First-principles data

LDA run on YGaInN3 [Cm] finished: density = 6.113 g/cm³, mean distance to the nearest neighbour = 2.031 Å, lattice constant a = 6.019 Å, lattice constant b = 10.45 Å, lattice constant c = 5.452 Å, β of the conventional cell = 90.29 °
PBE run on orthorhombic RuNi₃GeSi [Pmn2₁] (remark: doubtful: it includes the strain energy of another functional's geometry) finished: energy of formation = -0.34 eV per atom
HSEsol run on trigonal VWS₂Se₂ [P3m1], neutral selenium-on-sulfur antisite (Se_S) (next to 3 V), 24-atom simulation cell finished: net spin moment of the cell = 3.987 μB, largest spin moment on one atom = 1.057 μB
r2SCAN+rVV10 run on cubic Sn₇Si [P4̄3m] (remark: doubtful: it includes the strain energy of another functional's geometry) finished: energy of mixing from Si and Sn in the Fd-3m structure = 60.51 meV/atom
PET-OMat-S (machine-learned potential) run on hexagonal Cu₂InSb [P6̄m2] finished: shear modulus (Hill average) = 30.31 GPa, Young's modulus (Hill average) = 80.87 GPa, elastic constant C11 = 116.4 GPa, elastic constant C12 = 69.77 GPa, elastic constant C13 = 61.67 GPa, elastic constant C33 = 113.3 GPa
PBE+D3(BJ) run on trigonal RhAsI [P3m1] finished: lattice constant a = 3.777 Å, density = 7.614 g/cm³, mean distance to the nearest neighbour = 2.556 Å, mean spacing of the layers = 5.380 Å
LDA run on Co4Pt3Pd [Cmmm], Ni substituting for Pt (next to 8 Co, 2 Pd and 2 Pt), 16.7% Ni finished: density of states within about 0.4 eV of the Fermi level = 1.269 states/eV per atom, spin polarisation near the Fermi level = -57.78 %, net spin moment of the cell = 17.26 μB, largest spin moment on one atom = 1.748 μB
PBEsol run on (0001)-oriented alpha-Ga₂O₃ surface [R3̄c], 9.0 Å slab finished: mean distance to the nearest neighbour = 1.880 Å, distance between the film's outermost nuclei = 6.843 Å, shortest distance between two atoms = 1.782 Å
HSE06@PBE run on HgTe, (110)-oriented slab, ≈12 Å thick, Te → Se substitution at the outermost Te sites finished: theoretical band gap = 0.72 eV
PBEsol+D3(BJ) run on β-Sn₃N₄ (remark: doubtful: the gap is so narrow that the bands may be crossed or inverted) finished: theoretical smallest direct gap = 0.102 eV [experiment: Sn3N4 (γ, spinel, Fd-3m): band gap 1.55 eV]
PBEsol run on (100)-oriented tetragonal RuTiO₄ surface [P4̄2₁m], 7.0 Å slab finished: surface energy = 1.38 J/m²
PBEsol run on monoclinic PbCaF₄ [P2₁/m], fluorine-site oxygen (O_F) (site 1 of 4), dopant: O, 12.5% finished: net spin moment of the cell = 0.989 μB, largest spin moment on one atom = 0.424 μB
AM05 run on tetragonal AgInMgSr [I4/mmm] finished: density of states within about 0.4 eV of the Fermi level = 0.483 states/eV per atom
HSE06 run on ceria (CeO₂), (111)-oriented surface, 12.5 Å slab finished: theoretical band gap = 3.53 eV [experiment: bulk CeO2 (Fm-3m): band gap 3.2 eV (bulk)]
rSCAN run on (010)-oriented orthorhombic TiHfO₄ surface [P2₁2₁2], 5.1 Å slab finished: electron affinity = 3.78 eV
LDA run on PbGeSi6C6Sn2 [Pm] (remark: doubtful: it includes the strain energy of another functional's geometry) finished: energy of formation = 0.38 eV per atom